| crystal | system | theory | remark | result |
|---|---|---|---|---|
| Si(100)-(2×1), with one H on each dimer atom | etch step H2O2(g) → H2O (near the surface, with no covalent bond to it) + O (on the site's neighbour Si and the site's own Si), with the surface's Si-Si (the named bond) parted (the first reaction of H2O2 near the Si-Si back bond of (*Si)2(*SiH)Si(OH)), 1.18 nm² cell | RPBE//r2SCAN+rVV10 | r2SCAN+rVV10 missed its lab check on barriers; a lower path may exist; another bond may react more easily | ΔE‡ relative to the adsorbed reactants 0.93 eV; E_TS (relative to separated reactants) 0.90 eV; reverse barrier 5.21 eV |
| otherwise clean GaSb(110) | reaction C(CH3)3* → H* + CH2C(CH3)2(g) (β-hydride elimination; the group's β H atom goes to a surface Sb atom that is bonded to its site) at two bonded surface atoms (Ga-C(CH3)3 and bare Sb), 1.58 nm² cell | RPBE//r2SCAN+rVV10 | not checked against measurements; a lower path may exist | activation barrier relative to the start of the reaction pathway 1.90 eV; E_b,rev referenced to the adsorbed products 0.64 eV |
| hydroxylated α-Al2O3(0001), with 15.3 bridging OH per nm² | reaction O-H* + O-Si(OH)3* → (O)2Si(OH)2* + H2O (condensation; following O-H* + SiCl4 → O-SiCl3* + HCl and then O-SiCl3* + H2O → O-SiCl2(OH)* + HCl and then O-SiCl2(OH)* + H2O → O-SiCl(OH)2* + HCl and then O-SiCl(OH)2* + H2O → O-Si(OH)3* + HCl; the grafted Si is bonded to one O of the surface), 1.37 nm² cell | r2SCAN+rVV10 | not checked against measurements | reaction barrier 1.39 eV; reverse activation barrier E_a,r with respect to the adsorbed products 0.66 eV; overall barrier height including desorption, max(E_j − E_i) over all states i and later states j 1.39 eV |
| Ge(110) with a single hydrogen atom chemisorbed on each first-layer germanium atom | etch step (*Ge)(*GeH)Ge(OH)2 + H2O(g) + H2O(g) → (*GeH)Ge(OH)3 + *GeH + H2O(g) (H2O breaking the Ge-Ge back bond, with a second H2O as the proton's relay; once the site has reacted with 1 H2O), 1.36 nm² cell | RPBE//r2SCAN+rVV10 | r2SCAN+rVV10 missed its lab check on barriers | ΔE‡ relative to the adsorbed reactants 0.82 eV; E_TS (relative to separated reactants) 0.40 eV; reverse activation barrier with respect to the adsorbed final state 0.68 eV |
| OH-terminated amorphous SiO2 (4.1 OH nm⁻²) | reaction O-H* + SiH3(NiPr2) → O-SiH2(NiPr2)* + H2 (first ligand exchange), 1.45 nm² cell | HSE06-D3(BJ)//r2SCAN+rVV10 | r2SCAN+rVV10 missed its lab check on barriers; one patch of a glass that a learned potential made | barrier height ΔE‡ referenced to the adsorbed reactant state 1.65 eV |
| clean bixbyite Y2O3(111) surface | etch step CH3F(g) → CH3 (on 1 O) + F (on 3 Y) (CH3F breaking its C-F bond), 1.94 nm² cell | rev-vdW-DF2//r2SCAN+rVV10 | not checked against measurements | ΔE‡ relative to the adsorbed reactants 1.37 eV; E_TS (relative to separated reactants) 0.67 eV; reverse barrier 3.49 eV |
| β-Si3N4(0001) with 6.0 F and 6.0 NH per nm² | etch step (*N)SiF3 + HF(g) + NH3(g) → *NH + NH3(g) + SiF4(g) (HF breaking the last Si-N back bond, with NH3 as the proton's relay; once the site has reacted with 2 HF), 1.50 nm² cell | rev-vdW-DF2//r2SCAN+rVV10 | r2SCAN+rVV10 missed its lab check on barriers | ΔE‡ relative to the adsorbed reactants 1.05 eV; E_TS (relative to separated reactants) -0.21 eV; reverse activation barrier with respect to the adsorbed final state 1.25 eV; maximum energy increase from any state to any later state along the reaction path, counting desorption 1.05 eV |
| (2×1) Si0.5Ge0.5(100) with one fluorine atom chemisorbed on each atom of the surface dimers | etch step (*Ge)(*Si)GeF2 + HF(g) → (*Ge)GeF3 + *SiH (HF breaking the Ge-Si back bond; once the site has reacted with 1 F2), at the Ge that starts bonded to F at 1.72, F at 1.78, Si at 2.40 and Ge at 2.43 Å, whose 2.40 Å bond breaks, 1.22 nm² cell | HSE06-D3(BJ)//r2SCAN+rVV10 | r2SCAN+rVV10 missed its lab check on barriers; one random arrangement of the alloy | ΔE‡ relative to the adsorbed reactants 2.08 eV; E_TS (relative to separated reactants) 1.66 eV; reverse barrier 1.70 eV |